Simulation summary

formula & case & method & remark & result \\
\hline
(0001) surface of β-Si$_{3}$N$_{4}$ with 6.0 OH and 6.0 NH groups per square nanometre & reaction O-H* + HfCl4 → O-HfCl3* + HCl, 1.50 nm² surface unit cell & rev-vdW-DF2//r2SCAN+rVV10 & r2SCAN+rVV10 missed its lab check on barriers; a lower path may exist; includes a surface proton's move; the slab has a lower form & E$_{a}$ from the adsorbed state 1.55 eV \\
α-AlF3(01-12) at its fivefold site & ligand transfer F* + SiCl4 → Cl* + SiFCl3, which hands Cl to a top Al atom (originally bonded to 5 F), 1.92 nm² cell & rev-vdW-DF2//r2SCAN+rVV10 & r2SCAN+rVV10 missed its lab check on barriers; this method's largest rise lies between other states & intrinsic activation energy (relative to the adsorbed reactant) 0.29 eV; relative energy of the transition state, with the separated reactants as zero -0.22 eV; transition-state energy relative to the adsorbed products 0.09 eV \\
Si(100)(2×1) with two Cl atoms per dimer (one on each Si) & etch step (*Si)2(*SiCl)SiCl + MeOH(g) → (*Si)2(*SiCl)Si(OCH3) + HCl(g) (MeOH replacing Cl), 1.18 nm² supercell & HSE06-D3(BJ)//r2SCAN+rVV10 & r2SCAN+rVV10 missed its lab check on barriers & energy barrier from the adsorbed reactants to the transition state 0.64 eV; transition-state energy minus the sum of the isolated reactant energies 0.46 eV; backward activation energy E$_{a}$,b (adsorbed products as reference) 0.32 eV; effective barrier (largest energy rise from an earlier to a later state along the pathway, including desorption) 0.64 eV \\
amorphous MoO3 with 4.1 OH per nm² (a model of molybdenum's native oxide) & reaction O-H* + MoOCl4 → O-MoCl4(OH)*, 1.46 nm² cell & ωB97M-V//r2SCAN+rVV10 & r2SCAN+rVV10 missed its lab check on barriers; from a constrained structure, not a true saddle; one patch of a glass that a learned potential made & E$_{a}$ from the adsorbed state 1.63 eV; transition-state level, with the zero of energy at the separated reactants 0.76 eV \\
alpha-cristobalite SiO$_{2}$ (101) surface, single silanol coverage 4.9 /nm² & reaction O-ZrCl3* + H2O → O-ZrCl2(OH)* + HCl (co-reactant's ligand exchange; following O-H* + ZrCl4 → O-ZrCl3* + HCl; the grafted Zr is bonded to one O and one OH of the surface), surface cell area 1.63 nm² & rev-vdW-DF2//r2SCAN+rVV10 & r2SCAN+rVV10 missed its lab check on barriers & activation barrier from the adsorbed state 0.92 eV; ΔE‡ measured from the infinitely separated reactants 0.02 eV; energy barrier of the reverse surface reaction, from adsorbed products 0.00 eV; overall reaction barrier, maximum energy rise from any state to a subsequent state, including product desorption 1.14 eV \\
otherwise H-terminated Ge(001)-(2×1) & reaction Si3H8(g) → Si2H5* + SiH3* (dissociative adsorption) at the two atoms of one dimer (bare Ge and bare Ge), surface cell area 2.56 nm² & HSE06-D3(BJ)//r2SCAN+rVV10 & r2SCAN+rVV10 missed its lab check on barriers; one fragment hasn't reached its own site & activation barrier from the adsorbed state 0.21 eV; ΔE‡ measured from the infinitely separated reactants -0.51 eV; overall activation energy, largest rise from any state to a later one 0.21 eV \\
W(110) with a terrace Br coverage of 3.5 nm⁻² & etch step *WBr + *Br → WBr2(g) (the W is an adatom, and takes Br from the terrace), surface unit cell of 1.13 nm² & RPBE//r2SCAN+rVV10 & not checked against measurements; a higher saddle may lie on the way; its electronic state is in doubt & activation barrier 0.62 eV \\
clean Si(001)-(2×1) & reaction Si3H8(g) → SiH(SiH3)2* + H* (dissociative adsorption) at the two atoms of one dimer (bare Ge and bare Ge), surface cell area 2.36 nm² & RPBE//r2SCAN+rVV10 & r2SCAN+rVV10 missed its lab check on barriers & activation barrier from the adsorbed state 0.47 eV; ΔE‡ measured from the infinitely separated reactants 0.68 eV; reverse barrier 1.47 eV; overall activation energy, largest rise from any state to a later one 0.68 eV \\
otherwise H-covered 4H-SiC(000-1) with bilayer steps & reaction CH3* + H* → CH2* + H2(g) (elimination from an adsorbed fragment; the group's H leaves with the other site's H, and its C atom bonds to that site) at two neighbouring atoms of a step's edge (Si-CH3 and Si-H), 2.62 nm² cell & ωB97M-V//r2SCAN+rVV10 & not checked against measurements & activation barrier 4.17 eV; energy barrier of the reverse surface reaction, from adsorbed products 1.39 eV \\
Hf$_{2}$Si$_{2}$O$_{5}$N$_{2}$ in the amorphous state & reaction Si-N + NH3 → Si-NH2 + H-N of one molecule with one Si-N bond, at one Si–N bond (1.78 Å) chosen for its low-lying transition state, where the attacked Si has 2 O and 2 N neighbors and the leaving N has 1 Si and 3 Hf, at 98°, 112° and 136° to the bond & rev-vdW-DF2 on r2SCAN+rVV10 geometries & barely checked against measurements; a learned potential made the glass; other bonds change too; probably about 0.2 eV too low, to judge by coupled cluster on molecules; the search is unsure in glasses with a metal; the highest of 2 saddles; includes the molecule's move from another atom, where it may react more easily; a higher saddle may lie on the way & barrier to reaction from the molecule's energetically most favourable state beside the bond 0.38 eV \\
hydroxylated monoclinic ZrO$_{2}$ (-111) surface with a bridging OH density of 4.5 nm⁻² & reaction HfI4 → HfI3* + I*, 1.33 nm² surface unit cell & HSE06-D3(BJ)//r2SCAN+rVV10 & r2SCAN+rVV10 missed its lab check on barriers; includes a rearrangement of the surface & E$_{a}$ from the adsorbed state 0.47 eV \\
otherwise bare Si(001)-(2×1) with one Sb atom immediately beneath the site & reaction H* + H* → H2(g) (recombinative desorption) at the two atoms of one dimer (Si-H and Si-H), surface cell area 2.36 nm² & HSE06-D3(BJ)//r2SCAN+rVV10 & r2SCAN+rVV10 missed its lab check on barriers; a lower path may exist & activation barrier 2.57 eV; energy barrier of the reverse surface reaction, from adsorbed products 0.54 eV \\
bare Mo(110) slab & reaction MoCl5 → MoCl5* (between the inhibitors) at a full inhibitor layer of butanal (bound by butanal → C4H7O* + ½ H2; 5.9 per nm²), 1.54 nm² surface unit cell & rev-vdW-DF2//r2SCAN+rVV10 & not checked against measurements; the adsorbed precursor is ionized, so this holds only at about one per cell; the inhibitors move aside, over an unknown barrier; the top may be a constrained point on the way into the layer & E$_{a}$ from the adsorbed state 1.23 eV \\
uncovered Ru(0001) surface & reaction BCl3 → BCl2* + Cl* (dissociative adsorption), surface cell area 1.01 nm² & r2SCAN+rVV10 & this method missed its lab check on barriers & activation barrier from the adsorbed state 0.02 eV; ΔE‡ measured from the infinitely separated reactants -1.94 eV; reverse barrier 0.97 eV \\
AlN(0001) with three NH$_{2}$ and one NH$_{3}$ per four surface Al atoms & reaction N-H* + MoOF4 → N-MoOF3* + HF, 1.00 nm² surface unit cell & ωB97M-V//r2SCAN+rVV10 & r2SCAN+rVV10 missed its lab check on barriers; an unconfirmed saddle; includes a surface proton's move; other bonds change too; the polar slab has an unscreened field; the saddle may be that of another motion & E$_{a}$ from the adsorbed state 0.79 eV \\
hydroxylated hexagonal La$_{2}$O$_{3}$(0001) at a coverage of 10.0 OH per nm² & reaction O-H* + HfCl4 → O-HfCl3* + HCl (first ligand exchange), surface cell area 1.20 nm² & rev-vdW-DF2//r2SCAN+rVV10 & r2SCAN+rVV10 missed its lab check on barriers; a higher saddle may lie on the way; a lower path may exist; other bonds change too; the saddle may be that of another motion & activation barrier from the adsorbed state 1.81 eV; ΔE‡ measured from the infinitely separated reactants -1.65 eV; ΔE‡_rev (referenced to an intermediate) 1.74 eV \\
hydroxylated monoclinic HfO2(-111), with 2.3 terminal OH and 2.3 bridging OH per nm² & reaction O-H* + Si(nPr)(OMe)3 → O-Si(nPr)(OMe)2* + MeOH (first ligand exchange), 1.31 nm² cell & RPBE//r2SCAN+rVV10 & r2SCAN+rVV10 missed its lab check on barriers; a lower path may exist & activation barrier from the adsorbed state 0.73 eV; ΔE‡ measured from the infinitely separated reactants 1.27 eV; energy barrier of the reverse surface reaction, from adsorbed products 1.29 eV; overall reaction barrier, maximum energy rise from any state to a subsequent state, including product desorption 1.27 eV \\
bare TiN(100) slab & reaction C4H9S* → C4H9* + S* at a full inhibitor layer of butanethiol (bound by BuSH → C4H9S* + ½ H2; 5.6 per nm²), 1.78 nm² surface unit cell & rev-vdW-DF2//r2SCAN+rVV10 & r2SCAN+rVV10 missed its lab check on layers' densities and losses & activation energy 2.46 eV \\
amorphous WO$_{3}$ with an OH density of 4.1 nm⁻², as a model of native W oxide & reaction butanal → C4H7O* + H* (by C-H scission), 1.46 nm² surface unit cell & optB88-vdW//r2SCAN+rVV10 & r2SCAN+rVV10 missed its lab check on barriers; a higher saddle may lie on the way; an unconfirmed saddle; its electronic state is in doubt; one patch of a glass that a learned potential made & E$_{a}$ from the adsorbed state 2.32 eV; transition-state level, with the zero of energy at the separated reactants 1.14 eV \\
clean α-Al$_{2}$O$_{3}$(0001) surface & etch step *Al + *OH + HCl(g) → *Al-Cl + H2O(g) (HCl turning OH into H2O; once the site has reacted with 1 HCl), surface unit cell of 1.37 nm² & r2SCAN+rVV10 & not checked against measurements; a barrierless path may exist; the barrier may be largely the molecule's release from another site & intrinsic activation energy (relative to the adsorbed reactant) 0.61 eV; relative energy of the transition state, with the separated reactants as zero -0.31 eV; transition-state energy relative to the adsorbed products 0.61 eV; overall activation energy with desorption included, taken as the largest climb from any state to a later one 1.58 eV \\
bare Cu(111) & reaction 2 CH3S* → (CH3S)2 at a full inhibitor layer of methanethiol (bound by MeSH → CH3S* + ½ H2; 6.1 per nm²), 1.48 nm² cell & rev-vdW-DF2//r2SCAN+rVV10 & r2SCAN+rVV10 missed its lab check on layers' densities and losses & activation energy 1.50 eV; reaction energy excluding product desorption 1.48 eV; ΔE$_{rxn}$ (separated products) 2.26 eV; product desorption energy 0.77 eV \\
GaN(0001) surface with hydrogen adatoms & reaction GaCl3(g) + H* → GaCl2* + HCl(g) (exchange with a surface group; the molecule's Cl atom bonds to the surface group's H atom, and the rest of the molecule stays on the surface) at a surface Ga atom, 0.75 ML H coverage, 1.05 nm² surface cell & ωB97M-V//r2SCAN+rVV10 & not checked against measurements; a lower path may exist & activation barrier from the adsorbed state 1.92 eV; ΔE‡ measured from the infinitely separated reactants 0.28 eV; energy barrier of the reverse surface reaction, from adsorbed products 1.41 eV \\
adsorbate-free, TiO$_{2}$-terminated (001) slab of tetragonal SrTiO$_{3}$ & etch step NF3(g) → F (on 1 Ti) + NF2 (on 1 Ti), where the NF2 is held only through its F, with no bond from its N to the surface (NF3 breaking its N-F bond), surface unit cell of 1.21 nm² & HSE06-D3(BJ)//r2SCAN+rVV10 & not checked against measurements & intrinsic activation energy (relative to the adsorbed reactant) 0.83 eV; relative energy of the transition state, with the separated reactants as zero 0.42 eV; overall energy barrier (largest energy rise from any state to any later state) 0.83 eV \\
a-Si$_{2}$N$_{2}$O with mixed termination (1.7 NH$_{2}$ + 3.4 OH + 3.4 NH per nm²) & reaction Ge2H6 → Ge2H5* + H* (with the H going to the surface's N or O, opening one of the surface's Si-N bonds), 1.18 nm² surface unit cell & r2SCAN+rVV10 & this method missed its lab check on barriers; an unconfirmed saddle; its edge-sharing tetrahedra may be unusually reactive; one patch of a glass that a learned potential made; the saddle may be that of another motion; the slab has a lower form & E$_{a}$ from the adsorbed state 1.68 eV; transition-state level, with the zero of energy at the separated reactants 1.21 eV \\
β-ZrF4(100) & ligand transfer F* + Al(CH3)3 → CH3* + AlF(CH3)2, which hands CH3 to a top Zr atom (originally bonded to 6 F), 1.54 nm² cell & ωB97M-V//r2SCAN+rVV10 & r2SCAN+rVV10 missed its lab check on barriers; a higher saddle may lie on the way; a lower path may exist & intrinsic activation energy (relative to the adsorbed reactant) 0.12 eV; relative energy of the transition state, with the separated reactants as zero -1.21 eV; transition-state energy relative to the adsorbed products 0.46 eV; overall activation energy with desorption included, taken as the largest climb from any state to a later one 1.92 eV \\
amorphous SiC:H dielectric whose H atomic fraction is 42% (represented by Si$_{40}$C$_{44}$H$_{60}$) & reaction Si-H + NH3 → Si-NH2 + H2 of one molecule with one Si-H bond, one site selected for low final-state energy, d(Si–H) = 1.5 Å, attacked Si with 1 H and 3 C neighbors, leaving H with 1 Si & r2SCAN on r2SCAN+rVV10 geometries & barely checked against measurements; the glass is a bond-switching model; other bonds change too; probably about 0.2 eV too low, to judge by coupled cluster on molecules; includes the molecule's move from another atom, where it may react more easily & barrier to reaction from the molecule's energetically most favourable state beside the bond 1.11 eV \\
amorphous Ta2O5 with 4.7 OH per nm², carrying the product of O-H* + Ru(dmbd)(CO)3 → O-Ru(CO)3(dmbd·H)* & reaction Ru(CO)3(dmbd·H)* + H2 → RuH(CO)3(dmbd·H)* + H* (with that H on an atom that held the fragment), 1.27 nm² surface unit cell & optB88-vdW//r2SCAN+rVV10 & not checked against measurements; one patch of a glass that a learned potential made; the precursor's own reaction is doubtful; the saddle may be that of another motion; the slab has a lower form & E$_{a}$ from the adsorbed state 1.02 eV; transition-state level, with the zero of energy at the separated reactants 0.86 eV \\
H:Si$_{0.25}$Ge$_{0.75}$(001)-2×1 & reaction H* + H* → H2(g) (recombinative desorption) at neighbouring atoms of two dimers in one row (Si-H and Si-H), surface cell area 2.51 nm² & HSE06-D3(BJ)//r2SCAN+rVV10 & r2SCAN+rVV10 missed its lab check on barriers; one random arrangement of the alloy & activation barrier 2.36 eV; energy barrier of the reverse surface reaction, from adsorbed products 0.08 eV; overall reaction barrier, maximum energy rise from any state to a subsequent state, including product desorption 2.36 eV \\
biaxially strained (−3.0%) clean Si(001)-(2×1) & reaction Ga (adatom) + Si (top layer) → Ga (top layer) + Si (adatom) (an adatom's exchange into the top layer), surface cell area 2.22 nm² & RPBE//r2SCAN+rVV10 & not checked against measurements; a bare dimer is flat rather than buckled in some state; a structure isn't fully relaxed & activation barrier 1.31 eV; reverse barrier 0.58 eV \\